Computed values

GGA-PBE run on Ge11C (P3m1, #156) finished: N(E) within ~0.4 eV of E_F = 0.122 states/eV per atom
DFT-LDA run on NbWO4 (Cmmm) finished: N(E) within ~0.4 eV of E_F = 0.431 states/eV per atom